Task: estimate the r2SCAN result for Ba1 F1 Sc1 Sn1 in P4/nmm (remark: doubtful: two programs disagree under PBEsol).
Answer: electron band mass 1.04 mₑ

Task: estimate the r2SCAN result for HfPdCo in I4mm.
Answer: density of states N(E) averaged over approximately E$_F$ ± 0.2 eV 0.593 states/eV per atom, mean Fermi velocity ⟨v$_F$⟩ 3.125 10⁵ m/s, spin polarization near the Fermi level -14.92 %, Hill-averaged shear modulus G$_H$ 63.33 GPa, isotropic Young's modulus in the Voigt–Reuss–Hill (VRH) scheme 167.7 GPa and elastic constant C$_{11}$ 217.1 GPa

Q: What does r2SCAN give for Ca1 Mg1 Mo2 N6 in P1 (biaxial ε$_∥$ = +2%, (010) plane)?
A: The E(ε) − E(0) is 5.519 meV/atom and the average in-plane normal stress (+ tensile, − compressive) is 3.365 GPa.

Task: estimate the HSE06+D3(BJ) result for C6HBr2N3O6 in C2 (at 1.5 GPa).
Answer: theoretical E$_g$ (direct) 3.531 eV

Q: What does PBEsol give for MnGa2Al6 in P-62m (-1% uniaxial strain along [0001])?
A: The cell volume per atom is 15.5 Å3/atom.

Task: estimate the MACE-MPA-0 (machine-learned potential) result for Co4 Ga3 Ti1 in Pmmm.
Answer: cell volume per atom 12.2 Å3/atom

Q: What does r2SCAN give for Ba2 Os1 P2 in I4/mmm (under an applied pressure of 2 GPa)?
A: The cell volume per atom is 29.6 Å3/atom.

Q: What does PBEsol give for Cr2 Ru1 in Fd$\bar{3}$m?
A: The theoretical band gap E$_g$ is 0.00 eV.

Task: estimate the PBEsol result for Ir1 Sn2 in Fm$\bar{3}$m (biaxial ε$_∥$ = +0.8%, (001) plane).
Answer: density of states N(E) averaged over approximately E$_F$ ± 0.2 eV 0.437 states/eV per atom, mean Fermi velocity ⟨v$_F$⟩ 7.522 10⁵ m/s, E(ε) − E(0) 1.088 meV/atom and average in-plane normal stress (+ tensile, − compressive) 1.325 GPa

Task: estimate the PBEsol result for Mn7Ga in I4/mmm.
Answer: transverse acoustic velocity v$_T$ in polycrystalline form 3.110 km s⁻¹ and Debye temperature from elastic constants 469.1 K

Q: What does HSE06+D3 give for GaS (gallium monosulfide) in R$\bar{3}$m ((10$\bar{1}$0) in-plane biaxial strain of +2%, no out-of-plane cell relaxation)?
A: The ⟨d$_{NN}$⟩ is 2.333 Å, the shortest Ga–neighbor distance in the first coordination shell is 2.333 Å and the maximum first-shell bond length around gallium is 2.455 Å.

Task: estimate the HSE06 result for SrFe2Se4 in I4/m (+2.4% biaxial strain in the (001) plane, other dimensions held).
Answer: density of states N(E) averaged over approximately E$_F$ ± 0.2 eV 0.242 states/eV per atom, spin polarization near the Fermi level 100 % and highest spin magnetic moment among all atomic sites 2.880 Bohr magnetons

Task: estimate the r2SCAN result for O8 Si1 Sn2 Zn2 in C2/m (in the Cd$_2$Sn$_2$SiO$_8$ lattice).
Answer: electron band mass 0.28 mₑ

Task: estimate the HSE06 result for Al1 Fe3 Pt12 in P4/mmm (biaxial ε$_∥$ = +1.5%, (001) plane) (remark: doubtful).
Answer: cell volume per atom 14.8 Å3/atom

Q: What does r2SCAN+rVV10 give for In4 N2 P1 Sb1 in Cm?
A: The mass density is 5.942 g/cm^3, the ⟨d$_{NN}$⟩ is 2.130 Å, the a is 13.07 Å, the b-axis lattice constant is 3.827 Å, the unit-cell edge length c is 7.226 Å and the conventional unit cell angle β is 98.34 °.

Task: estimate the r2SCAN result for La2VNiO6 in R-3 (remark: not the ground state).
Answer: a 5.570 Å, unit-cell edge length c 13.16 Å, mass density 6.808 g/cm^3 and ⟨d$_{NN}$⟩ 2.037 Å

Q: What does r2SCAN give for Ba2 Mo1 O6 Ti1 in Fm$\bar{3}$m?
A: The Hill-averaged Poisson ratio is 0.255, the aggregate compressional wave velocity V$_P$ is 7.068 km s⁻¹, the transverse acoustic velocity v$_T$ in polycrystalline form is 4.052 km s⁻¹ and the Debye temperature from elastic constants is 570.0 K.

Q: What does r2SCAN give for NiAs-type PtSb?
A: The bulk modulus is 138 GPa.

Q: What does HSE06 give for In7Te10 in R32 (at 1.5 GPa)?
A: The theoretical E$_g$ (direct) is 1.781 eV.

Task: estimate the HSE06 result for Na$_2$IrF$_6$ (disodium hexafluoroiridate) in P$\bar{3}$1m (under an applied pressure of 5 GPa).
Answer: cell volume per atom 12.4 Å3/atom

Task: estimate the r2SCAN result for Hf3 Pt6 Ti1 in Amm2.
Answer: cell volume per atom 17.1 Å3/atom

Task: estimate the TPSS result for W2FeB2 in P4/mbm (+1.5% uniaxial strain along [001]).
Answer: density of states N(E) averaged over approximately E$_F$ ± 0.2 eV 0.456 states/eV per atom, spin polarization near the Fermi level -35.76 %, highest spin magnetic moment among all atomic sites 1.606 Bohr magnetons, E(ε) − E(0) 2.557 meV/atom and stress along the uniaxial loading direction (positive for tension) 5.120 GPa

Q: What does r2SCAN give for N2 O8 Sr1 Ti1 in C2/c ((100) in-plane biaxial strain of -3.6%, no out-of-plane cell relaxation)?
A: The E(ε) − E(0) is 25.21 meV/atom and the average in-plane normal stress (+ tensile, − compressive) is -9.693 GPa.

Task: estimate the SevenNet-0 (machine-learned potential) result for In3NAsSb in Cm.
Answer: cell volume per atom 26.5 Å3/atom